Computed values

Task: estimate the PBEsol+DMFT result for TiTaAl2 (space group Cmmm).
Answer: largest long-lived d-shell local moment in the paramagnetic state 0.199 μ_B, largest instantaneous d-shell moment m_inst 1.620 μ_B and quasiparticle mass enhancement 1.133

Task: estimate the DFT (LDA) result for SnIn4S7 (space group P-3m1) (same cell size and shape as SnIn4Se7) (remark: doubtful: the gap is so narrow that the bands may be crossed or inverted).
Answer: calculated E_g^dir 0.701 eV

Task: estimate the DFT (LDA) result for Ti2As (space group I4/mmm).
Answer: mean density of states in a window of roughly ±0.2 eV centred on E_F 0.733 states/eV per atom

Q: What does DFT-PBEsol give for NbCo4Al (space group F-43m)?
A: The atomic volume is 11.8 A^3/atom.

Q: What does PET-OMAD-S (machine-learned potential) give for MgZn4Te2Se3 (space group Cm)?
A: The E_form is -0.65 eV/atom.

Q: What does DFT-HSE06 give for AuCu4 (space group I4/m)?
A: The calculated band gap E_g is 0.00 eV.

Task: estimate the SevenNet-0+D3(BJ) (machine-learned potential) result for Sc2TaNbO8 (space group P-1).
Answer: θ_D from the mean sound velocity 553.5 K

Task: estimate the SCAN+rVV10 result for t-hafnium(IV) oxide (biaxial ε_∥ = +1.2%, (100) plane).
Answer: calculated E_g^dir 5.276 eV
Measurements on unstrained HfO2 (phase not stated) find a smallest direct gap of 5.9 eV.

Q: What does DFT-PBEsol give for In2Ga2AsP2Sb (space group P2) (-1% biaxial strain in the (100) plane) (remark: without LO-TO splitting)?
A: The highest phonon wavenumber at q = 0 (without LO–TO splitting) is 315 cm⁻¹.

Task: estimate the SOGGA result for ZrHf2CN2 (space group Imm2).
Answer: atomic volume 11.7 A^3/atom

Q: What does AM05 give for BaAs2 (space group P2_1/m) (same cell size and shape as CaAs2)?
A: The mean density of states in a window of roughly ±0.2 eV centred on E_F is 0.181 states/eV per atom.

Q: What does DFT-r2SCAN give for Sc2ZrN2 (space group Immm)?
A: The electron-phonon coupling parameter is 0.406 and the mean free path l_e of conduction electrons at 300 K is 5.064 nm.

Q: What does optB86b-vdW give for NbRu3Si2 (space group P4/mmm)?
A: The mean density of states in a window of roughly ±0.4 eV centred on E_F is 0.573 states/eV per atom.

Q: What does SevenNet-0 (machine-learned potential) give for Sr3In2O6 (space group I4/mmm)?
A: The lowest zone-center optical phonon frequency (negative if imaginary) is -81.52 cm⁻¹.

Q: What does r²SCAN+D3(BJ)-ATM give for Cs2PdF3Cl (space group Amm2)?
A: The atomic volume is 25.6 A^3/atom.

Task: estimate the SevenNet-0 (machine-learned potential) result for ZrNb2Si2C5 (space group P3m1).
Answer: atomic volume 13.1 A^3/atom

Q: What does vdW-DF-cx give for CuNbF6 (space group Fm-3m)?
A: The calculated band gap E_g is 0.65 eV.

Task: estimate the HSE12 result for Ti3CuAl2 (space group P4/mmm).
Answer: atomic volume 15.4 A^3/atom

Task: estimate the DFT-r2SCAN result for PbSn2ZnSeS3 (space group Cm).
Answer: calculated density 5.425 g/cm^3, mean nearest-neighbour distance 2.510 Å, length of lattice vector a 15.57 Å, lattice parameter b 4.042 Å, unit-cell edge length c 6.839 Å and conventional unit cell angle β 103.0 °

Q: What does MACE-MPA-0 (machine-learned potential) give for Bi2O2ClBr (space group P4mm) (remark: doubtful: it relaxed to a cell whose proportions differ from the given one's by over 8%)?
A: The E_form is -1.37 eV/atom.

Q: What does DFT-HSE06 give for Sr3Ca3CoCu2Al3 (space group Cm)?
A: The E_form is -0.03 eV/atom.

Q: What does optB86b-vdW give for Hf2ZnN (space group R-3m) (biaxial ε_∥ = -2.4%, (0001) plane)?
A: The mean density of states in a window of roughly ±0.2 eV centred on E_F is 0.452 states/eV per atom, the mean Fermi velocity ⟨v_F⟩ is 4.358 10⁵ m/s, the strain energy E_s is 16.13 meV per atom and the mean in-plane stress (negative in compression) is -7.067 GPa.

Task: estimate the DFT-PBEsol result for TiNbSb (space group I4mm).
Answer: compression modulus 150 GPa

Q: What does DFT-PBEsol give for BAl3P3As (space group Pmm2)?
A: The polycrystalline longitudinal sound velocity is 7.487 km/s, the transverse acoustic velocity v_T in polycrystalline form is 4.201 km/s and the θ_D from the mean sound velocity is 525.3 K.